[HSE06] Hf6MoAl (I4/mmm), (100) facet, 6.8 Å thick film: mean density of states in a window of roughly ±0.2 eV centred on EF = 0.740 states/eV per atom